DFT results

crystal; space group; case; method; remark; sulfur-33 hyperfine interaction principal value closest to zero [MHz]; ³³S A-tensor eigenvalue with the middle absolute value [MHz]; ³³S HFC tensor principal component (largest in magnitude) [MHz]
monoclinic HfO2; P2_1/c; S_O–Cu_i pair, charge 0, spin 1/2, on the O site with 3 Hf at a mean 2.08 Å, about C1 symmetry, nucleus: S with 1 Cu at 2.20 Å and 3 Hf at 2.42 to 2.54 Å, part of the defect, 2.2 Å from the atom with the most spin; HSE06; "this charge is never the stable one; the isotropic part lacks core polarization"; 1.44; 1.84; 3.89